Simulation summary

crystal	symmetry	system	method	remark	result
monoclinic HfO2	-	Ba_{Hf}–F_{O} complex, oxygen site having 3 hafnium neighbours, mean distance 2.08 Å, excess of spin-up over spin-down worth 0 μB at charge +1 and 1 μB at charge 0	HSE06 + one-dimensional multiphonon theory	one charge is never the lowest (negative U); the host also self-traps holes; such values missed their lab check badly, and real capture can be far faster	direct multiphonon capture cross-section at 300 K (hole capture at charge 0) 1.8e-18 cm²; direct multiphonon capture cross-section at 150 K (hole capture at charge 0) 7.8e-20 cm²; direct multiphonon capture cross-section at 450 K (hole capture at charge 0) 7.6e-18 cm²; direct multiphonon capture coefficient at 300 K (hole capture at charge 0) 1.2e-11 cm³/s; activation energy of the capture cross-section near 300 K (hole capture at charge 0) 0.11 eV
monolayer SnSiSe2 in the SnS structure, Si and Se on top, Sn and Se at the bottom	-	in a form that is relaxed from a start with the two planes slid opposite ways, and the metals close together between the chalcogens, on the polar form's lattice	LDA	not checked against measurements	energy relative to the polar form -205.97 meV per 4-atom cell
(111)-oriented germanium in which every top surface atom carries one H atom	-	etch step (*Ge)GeH3 + HCl(g) → *GeH + GeH3Cl(g) (HCl breaking the last Ge-Ge back bond), 1.25 nm² slab model	HSE06-D3(BJ)//r2SCAN+rVV10	r2SCAN+rVV10 missed its lab check on barriers	activation barrier (from the adsorbed state) 1.61 eV; transition-state energy (relative to the separated reactants) 1.44 eV; reverse barrier (from the adsorbed products) 1.66 eV; overall barrier (largest rise from any state to a later one, desorption included) 1.61 eV
adsorbed Al(C2H5)I2 → adsorbed Al(C2H5)I + adsorbed I on η2-CuAl(001) with Al/Cu termination, lattice axes labelled so that b < c < a	-	-	harmonic transition-state theory on RPBE//rev-vdW-DF2	-	log10 of the forward rate constant in s⁻¹ (200 °C) 8.8; log10 of the forward rate constant in s⁻¹ (300 °C) 9.4; log10 of the forward rate constant in s⁻¹ (400 °C) 9.9; log10 of the backward rate constant in s⁻¹ (300 °C, per site at unit coverages) 9.8; log10 of the reaction probability per collision from the gas (300 °C) 0.0
orthorhombic TiSi	Pnma	randomly located silicon vacancy defects (V_Si), defect site fraction 12.0/100 overall, 24% on Si sites, spin-polarized with FM initial guess	PBEsol	the lattice partly rebuilt itself on relaxing; a cell changed shape, which a film might not allow; not fully relaxed; relaxed without spin	typical distance from Si to the nearest Si 2.36 Å; typical distance from Si to the nearest Ti 2.50 Å; typical distance from Ti to the nearest Ti 2.99 Å
amorphous In-Ga-Zn oxide (In:Ga:Zn = 3:1:1)	-	O atom (bonded to 2 In and 1 Ga; to 3 In and 1 Ga without the defect; 1.44 Å from the defect) at interstitial H (charge -1; as a hydroxyl; nearest metals Zn at 2.3 Å, In at 2.5 Å, Zn at 2.5 Å, In at 2.7 Å and In at 3.0 Å)	r2SCAN	not checked against measurements; a learned potential made the glass; metals trap two of the electrons, and in HSE06 such forms are almost never as stable as charge +1; without the cell's charged background, about 0.2 eV higher per unit of positive charge; with the core hole its sign may differ	initial-state O 1s binding-energy shift (relative to its element's mean in the defect-free film) -0.18 eV; initial-state O 1s binding-energy shift (relative to the same atom without the defect) -0.50 eV
α-Al2O3	R-3c	Ca_{Al}–F_{O} complex, charge 0, atom: F with 3 Al at 1.83 to 2.17 Å, 1 Ca at 2.09 Å and 1 O at 2.34 Å, part of the defect	r2SCAN ΔSCF	such values missed their lab check, which had only other elements	core-level F 1s binding-energy shift (relative to F on O's site at charge +1) -0.36 eV; initial-state part of the F 1s shift (relative to F on O's site at charge +1) -0.58 eV; final-state (screening) part of the F 1s shift (relative to F on O's site at charge +1) 0.22 eV
ZrC	Fm-3m	Ag migration by the vacancy mechanism, on C's site, paired with a vacancy of C	PBEsol on r2SCAN geometries	the same calculation in r2SCAN missed its lab check	activation energy of diffusion at a fixed vacancy concentration 3.11 eV